Calculated properties

trigonal Cd<sub>2</sub>K<sub>2</sub>Si<sub>2</sub>O<sub>7</sub> [P-31m, #162] by DFT (r2SCAN) → 3p orbital population per K atom (occupied states) 6.0, mean energy of the filled potassium 3p states measured from the valence band edge -12.41 eV, 4d orbital population per Cd atom (occupied states) 9.9, mean energy of the filled cadmium 4d states measured from the valence band edge -6.32 eV, 3p orbital population per Si atom (occupied states) 0.9, mean energy of the filled silicon 3p states measured from the valence band edge -4.02 eV
hexagonal Mg<sub>17</sub>Eu<sub>2</sub> [P6<sub>3</sub>/mmc, #194] by DFT (r2SCAN) → 5d orbital population per Eu atom (occupied states) 2.4, europium 5d band centre (filled states only, Fermi level at zero) -1.32 eV, 4f orbital population per Eu atom (occupied states) 6.9, europium 4f band centre (filled states only, Fermi level at zero) -0.34 eV
Y3Al [Immm] by DFT (r2SCAN) → 4d orbital population per Y atom (occupied states) 2.1, yttrium 4d band centre (filled states only, Fermi level at zero) -1.16 eV, 3p orbital population per Al atom (occupied states) 2.4, aluminum 3p band centre (filled states only, Fermi level at zero) -1.77 eV
Fe6AlSi [P4/mmm] by DFT (r2SCAN) → 3d orbital population per Fe atom (occupied states) 6.8, iron 3d band centre (filled states only, Fermi level at zero) -2.62 eV, 3p orbital population per Al atom (occupied states) 2.7, aluminum 3p band centre (filled states only, Fermi level at zero) -3.79 eV, 3p orbital population per Si atom (occupied states) 3.3, silicon 3p band centre (filled states only, Fermi level at zero) -4.61 eV
RbTl2U3Se8 [Cm] by r2SCAN+rVV10 → 4p orbital population per Rb atom (occupied states) 6.0, rubidium 4p band centre (filled states only, Fermi level at zero) -11.04 eV, 6s orbital population per Tl atom (occupied states) 1.9, thallium 6s band centre (filled states only, Fermi level at zero) -4.77 eV, 6p orbital population per Tl atom (occupied states) 1.0, 6d orbital population per U atom (occupied states) 2.4
orthorhombic MgSrBaS<sub>3</sub> [Pnma, #62] by r2SCAN+rVV10 → 5p orbital population per Ba atom (occupied states) 6.0, mean energy of the filled barium 5p states measured from the valence band edge -11.58 eV, 3p orbital population per S atom (occupied states) 5.5, mean energy of the filled sulfur 3p states measured from the valence band edge -1.38 eV
tetragonal IrMoTa<sub>2</sub> [P4/mmm, #123] by DFT (r2SCAN) → 5d orbital population per Ta atom (occupied states) 3.8, tantalum 5d band centre (filled states only, Fermi level at zero) -3.31 eV, 4d orbital population per Mo atom (occupied states) 5.4, molybdenum 4d band centre (filled states only, Fermi level at zero) -2.66 eV, 5d orbital population per Ir atom (occupied states) 7.8, iridium 5d band centre (filled states only, Fermi level at zero) -4.14 eV
tetragonal AuNiLaSi<sub>2</sub> [I-4m2, #119] by DFT (r2SCAN) → 5d orbital population per La atom (occupied states) 2.3, lanthanum 5d band centre (filled states only, Fermi level at zero) -2.84 eV, 4f orbital population per La atom (occupied states) 0.2, lanthanum 4f band centre (filled states only, Fermi level at zero) -2.18 eV, 3d orbital population per Ni atom (occupied states) 8.9, nickel 3d band centre (filled states only, Fermi level at zero) -1.66 eV
tetragonal Sn<sub>2</sub>Al<sub>2</sub>Ba [P4/nmm, #129] by DFT (r2SCAN) → 5p orbital population per Ba atom (occupied states) 6.0, barium 5p band centre (filled states only, Fermi level at zero) -14.44 eV, 3p orbital population per Al atom (occupied states) 2.2, aluminum 3p band centre (filled states only, Fermi level at zero) -3.76 eV, 5s orbital population per Sn atom (occupied states) 1.4, tin 5s band centre (filled states only, Fermi level at zero) -7.72 eV
tetragonal BiSn<sub>2</sub>In [P4/mmm, #123] by r2SCAN+rVV10 → 5p orbital population per Sn atom (occupied states) 2.3, tin 5p band centre (filled states only, Fermi level at zero) -3.13 eV, 6s orbital population per Bi atom (occupied states) 1.9, bismuth 6s band centre (filled states only, Fermi level at zero) -10.83 eV, 6p orbital population per Bi atom (occupied states) 3.0, bismuth 6p band centre (filled states only, Fermi level at zero) -3.05 eV
monoclinic Ca<sub>2</sub>BO<sub>3</sub>Cl [P2<sub>1</sub>/c, #14] by DFT (r2SCAN) → 2p orbital population per B atom (occupied states) 1.0, mean energy of the filled boron 2p states measured from the valence band edge -3.94 eV, 2p orbital population per O atom (occupied states) 5.1, mean energy of the filled oxygen 2p states measured from the valence band edge -2.25 eV, 3p orbital population per Cl atom (occupied states) 5.7, mean energy of the filled chlorine 3p states measured from the valence band edge -2.33 eV
triclinic PdRb<sub>4</sub>P<sub>2</sub>S<sub>8</sub> [P-1, #2] by r2SCAN+rVV10 → 4p orbital population per Rb atom (occupied states) 6.0, mean energy of the filled rubidium 4p states measured from the valence band edge -10.27 eV, 4d orbital population per Pd atom (occupied states) 8.9, mean energy of the filled palladium 4d states measured from the valence band edge -2.24 eV, 3p orbital population per P atom (occupied states) 2.8, 3p orbital population per S atom (occupied states) 4.7
Y3Cu4Al7 [C2/m] by DFT (r2SCAN) → 4d orbital population per Y atom (occupied states) 2.3, yttrium 4d band centre (filled states only, Fermi level at zero) -2.23 eV, 3d orbital population per Cu atom (occupied states) 9.7, copper 3d band centre (filled states only, Fermi level at zero) -3.39 eV, 3p orbital population per Al atom (occupied states) 2.4, aluminum 3p band centre (filled states only, Fermi level at zero) -2.94 eV
triclinic C<sub>5</sub>H<sub>11</sub>Cl<sub>2</sub>O<sub>3</sub>V [P-1, #2] by r2SCAN+rVV10 → 2p orbital population per O atom (occupied states) 4.5, mean energy of the filled oxygen 2p states measured from the valence band edge -3.09 eV, 3p orbital population per Cl atom (occupied states) 5.4, mean energy of the filled chlorine 3p states measured from the valence band edge -1.82 eV
orthorhombic Sn<sub>5</sub>Rh<sub>3</sub>Tb<sub>2</sub> [Cmc2<sub>1</sub>, #36] by DFT (r2SCAN) → 5d orbital population per Tb atom (occupied states) 2.2, terbium 5d band centre (filled states only, Fermi level at zero) -2.51 eV, 4d orbital population per Rh atom (occupied states) 8.5, rhodium 4d band centre (filled states only, Fermi level at zero) -2.47 eV, 5s orbital population per Sn atom (occupied states) 1.3, tin 5s band centre (filled states only, Fermi level at zero) -7.70 eV
triclinic YNH<sub>3</sub>Br<sub>3</sub> [P-1, #2] by r2SCAN+rVV10 → 4p orbital population per Br atom (occupied states) 5.4, mean energy of the filled bromine 4p states measured from the valence band edge -1.22 eV